Calculated properties

BaBAsO₅ (space group No. 152) by r2SCAN => electron Frohlich coupling 2.94, electron polaron binding 154 meV, electron polaron mass 0.99 m_e, mean longitudinal polar phonon 50 meV